First-principles data

| Compound | Space group | Theory | Result |
|---|---|---|---|
| FeIr3 | P63/mmc | r2SCAN meta-GGA | shortest Fe–Ir bond length 2.66 angstrom |
| Co<sub>3</sub>GdO<sub>6</sub> | C2/m | r²SCAN+U | shortest Co–O bond length 1.91 angstrom; shortest Gd–O bond length 2.31 angstrom |
| SrGa4O7 | Pmn21 | r2SCAN meta-GGA | shortest Ga–O bond length 1.81 angstrom; shortest Sr–O bond length 2.37 angstrom |
| Ga<sub>2</sub>PtBa | Cmcm | r2SCAN meta-GGA | shortest Pt–Ga bond length 2.58 angstrom; shortest Ba–Pt bond length 3.28 angstrom |
| Sn<sub>2</sub>In<sub>3</sub>RhSc<sub>3</sub> | P-62m | r2SCAN meta-GGA | shortest Rh–In bond length 2.74 angstrom; shortest Sc–Rh bond length 2.84 angstrom; shortest In–Sn bond length 2.86 angstrom |
| (C4H4N2)(C2I2F4) | P-1 | r²SCAN+rVV10 | shortest C–H bond length 1.08 angstrom; shortest C–N bond length 1.33 angstrom; shortest C–F bond length 1.35 angstrom; shortest C–I bond length 2.18 angstrom |
| Mg3Sn5 | Cmmm | r2SCAN meta-GGA | shortest Mg–Sn bond length 3.03 angstrom |
| SeF | P1 | r²SCAN+rVV10 | shortest Se–F bond length 1.72 angstrom; smallest selenium–selenium separation d<sub>min</sub> 2.34 angstrom |
| SrC<sub>8</sub> | Fddd | r2SCAN meta-GGA | smallest carbon–carbon separation d<sub>min</sub> 1.43 angstrom; shortest Sr–C bond length 2.79 angstrom |
| Ag<sub>3</sub>Y<sub>2</sub>Ca | P4/mmm | r2SCAN meta-GGA | shortest Y–Ag bond length 3.08 angstrom; shortest Ca–Ag bond length 3.25 angstrom |
| Zn<sub>14</sub>AgHf | Amm2 | r2SCAN meta-GGA | smallest zinc–zinc separation d<sub>min</sub> 2.58 angstrom; shortest Ag–Zn bond length 2.68 angstrom; shortest Hf–Zn bond length 2.75 angstrom |
| Y<sub>5</sub>Sb<sub>4</sub>S | Immm | r²SCAN+rVV10 | shortest Y–S bond length 2.92 angstrom; shortest Y–Sb bond length 3.02 angstrom |
| Zn<sub>2</sub>PtPd | Fm-3m | r2SCAN meta-GGA | shortest Pd–Zn bond length 2.63 angstrom; shortest Pt–Zn bond length 2.63 angstrom |
| Au<sub>4</sub>TiMg | Cmmm | r2SCAN meta-GGA | smallest gold–gold separation d<sub>min</sub> 2.77 angstrom; shortest Mg–Au bond length 2.79 angstrom; shortest Ti–Au bond length 2.80 angstrom |
| Li2MoO4 | R-3 | r2SCAN meta-GGA | shortest Mo–O bond length 1.76 angstrom; shortest Li–O bond length 1.93 angstrom |
| Zn<sub>12</sub>Au<sub>6</sub>Ba | R-3m | r2SCAN meta-GGA | smallest zinc–zinc separation d<sub>min</sub> 2.55 angstrom; shortest Au–Zn bond length 2.60 angstrom; shortest Ba–Zn bond length 3.38 angstrom |
| Pd<sub>6</sub>Sr<sub>2</sub>BAs | R-3m | r2SCAN meta-GGA | shortest Pd–B bond length 2.10 angstrom; shortest Pd–As bond length 2.55 angstrom; shortest Sr–Pd bond length 3.10 angstrom |
| Y<sub>8</sub>GeBi<sub>3</sub>Te<sub>4</sub> | R-3m | r²SCAN+rVV10 | shortest Y–Ge bond length 2.91 angstrom; shortest Y–Bi bond length 3.07 angstrom; shortest Y–Te bond length 3.10 angstrom |
| Mg<sub>2</sub>Cs<sub>2</sub>S<sub>3</sub> | C2/m | r²SCAN+rVV10 | shortest Mg–S bond length 2.36 angstrom; shortest Cs–S bond length 3.37 angstrom |
| Rh<sub>4</sub>Sc<sub>5</sub>Si<sub>6</sub> | Immm | r2SCAN meta-GGA | shortest Rh–Si bond length 2.35 angstrom; smallest silicon–silicon separation d<sub>min</sub> 2.35 angstrom; shortest Sc–Si bond length 2.70 angstrom |
| SnPaAc<sub>2</sub>N<sub>5</sub> | Cmc2<sub>1</sub> | r2SCAN meta-GGA | shortest Sn–N bond length 2.07 angstrom; shortest Pa–N bond length 2.29 angstrom; shortest Ac–N bond length 2.63 angstrom |
| HfY<sub>3</sub>Li<sub>3</sub>Se<sub>8</sub> | R-3m | r2SCAN meta-GGA | shortest Hf–Se bond length 2.70 angstrom; shortest Li–Se bond length 2.81 angstrom; shortest Y–Se bond length 2.84 angstrom |
| Ca3Co2Ga9 | Immm | r2SCAN meta-GGA | shortest Co–Ga bond length 2.53 angstrom; smallest gallium–gallium separation d<sub>min</sub> 2.53 angstrom; shortest Ca–Co bond length 3.03 angstrom; shortest Ca–Ga bond length 3.06 angstrom |
| RuFe<sub>2</sub>MgC | P4/mmm | r2SCAN meta-GGA | shortest Fe–C bond length 1.94 angstrom; shortest Ru–C bond length 2.03 angstrom; shortest Mg–Ru bond length 2.75 angstrom |
| Fe3Rh2Ir4 | C2/m | r2SCAN meta-GGA | smallest iron–iron separation d<sub>min</sub> 2.61 angstrom; shortest Fe–Ir bond length 2.62 angstrom; smallest iridium–iridium separation d<sub>min</sub> 2.63 angstrom; shortest Fe–Rh bond length 2.64 angstrom |
| La2Rh5As2 | P4/mmm | r2SCAN meta-GGA | shortest Rh–As bond length 2.37 angstrom; shortest La–Rh bond length 3.00 angstrom; smallest rhodium–rhodium separation d<sub>min</sub> 3.00 angstrom |
| K<sub>5</sub>NpO<sub>8</sub> | I-4 | r2SCAN meta-GGA | smallest oxygen–oxygen separation d<sub>min</sub> 1.45 angstrom; shortest Np–O bond length 1.99 angstrom; shortest K–O bond length 2.52 angstrom |
| Sn<sub>6</sub>NiCa<sub>2</sub> | Amm2 | r2SCAN meta-GGA | shortest Ni–Sn bond length 2.48 angstrom; smallest tin–tin separation d<sub>min</sub> 2.85 angstrom; shortest Ca–Sn bond length 3.28 angstrom |
| TlSr<sub>2</sub>N | Cmcm | r²SCAN+rVV10 | shortest Sr–N bond length 2.52 angstrom; smallest thallium–thallium separation d<sub>min</sub> 3.13 angstrom |
| Ag14Mg2Te9 | P-1 | r²SCAN+rVV10 | shortest Ag–Te bond length 2.77 angstrom; shortest Mg–Te bond length 2.80 angstrom; smallest silver–silver separation d<sub>min</sub> 2.84 angstrom |
| GaZnPtIr | F-43m | r2SCAN meta-GGA | shortest Ir–Ga bond length 2.63 angstrom; shortest Ir–Zn bond length 2.63 angstrom; shortest Pt–Zn bond length 2.63 angstrom |
| PbO | Cmce | r²SCAN+rVV10 | shortest Pb–O bond length 2.22 angstrom |